DFT results

DFT (r2SCAN) gives monoclinic ZrSmF7 [P21/c] a B/G ratio of 1.49, a longitudinal wave speed cL of 4.48 km/s, a transverse sound velocity of 2.67 km/s, an average sound velocity of 2.95 km/s, a Debye temperature of 350 K and a κph,min of 0.87 W/m-K.